Task: estimate the ωB97M-V//r²SCAN+rVV10 result for octafluorocyclobutane adsorbed on bare β-Si3N4(0001) (coverage 0.67 per nm², reacted: split into C4F5 (on N and Si) and 3 × F (on Si), 3 C-F bonds opened) (remark: not checked against measurements; the surface is metastable, as it has a lower form; other products may be lower).
Answer: reactive adsorption energy from the gas (negative if exothermic) -7.09 eV

Task: estimate the HSE06-D3//r²SCAN+rVV10 result for NF3 adsorbed on the clean GaN(10-10) surface (coverage 1.01 per nm², reacted: split into N2 (with N from the surface, on Ga) and 3 × F (on Ga), 3 F-N bonds opened) (remark: not checked against measurements; other products may be lower).
Answer: reactive adsorption energy from the gas (negative if exothermic) -9.75 eV